Computed values

compound	space group	system	method	remark	result
monoclinic Pb2HgSnTe2Se2	P2/m	-	DFT-PBEsol	doubtful: the cell and its end members may not have kept one structure	E_mix (ref. Pb2HgSnTe4 and Pb2HgSnSe4, both P2/m) 6.464 meV/atom
monoclinic GaAl2P2Sb	Cm	(010) slab, 10.0 Å thick layer	HSE12s+SOC	doubtful: it includes the strain energy of another functional's geometry	specific surface energy 0.75 J/m^2
tetragonal TbAg2Si2	I4/mmm	(100) slab, 4.1 Å thick layer	DFT-PBEsol	-	specific surface energy 1.41 J/m^2
monoclinic ordered Sn0.375Ge0.4375Si0.1875	Pm	-	DFT-r2SCAN	-	lattice parameter along the a axis 7.307 angstrom; b 4.216 angstrom; c 13.86 angstrom
orthorhombic lithium superoxide (LiO2)	Pbca	(001) slab, 11.0 Å thick layer	SCAN	-	IP 5.26 eV
monoclinic Na2In2SiS6	Cc	v_Na (q = 0) (5-fold site), 44-atom simulation cell	DFT-HSE06	-	mean radial displacement of the defect's first coordination shell (positive outward) 0.038 angstrom; displacement d_max of the most displaced host atom 1.644 angstrom
hR24-WB3	R-3m	(10-10) surface, 6.0 Å film	DFT-PBEsol	-	specific surface energy 3.86 J/m^2
tetragonal Mg2Hf2Ti	I4/mmm	Zn_Mg, 1 of 10 replaced	DFT (LDA)	-	N(E) within ~0.4 eV of EF 0.778 states/eV per atom
tetragonal MgAg2TiS4	I-4	Br_S, 1 of 16 replaced	DFT-PBEsol	doubtful: the moment doesn't fit the electron count, so bands are partly filled on this k-mesh	total spin magnetic moment of the cell 0.816 μB; maximum atom-resolved spin moment 0.417 μB
orthorhombic Nb4AlC2	Cmcm	Sn_Al, 1 of 4 replaced	r2SCAN+SOC	-	substitution energy 0.97 eV
monoclinic ordered In0.4Ga0.2Al0.4As	C2	(100) slab, 18.5 Å thick layer	SevenNet-0 (machine-learned potential)	-	specific surface energy 0.66 J/m^2
monoclinic ordered Ba0.25Sr0.5Ca0.25Te	P2/m	Cl_Te (next to 2 Ba, 1 Ca and 3 Sr), 1 of 16 replaced	DFT-HSE06	doubtful: it includes the strain energy of another functional's geometry	substitution energy 0.17 eV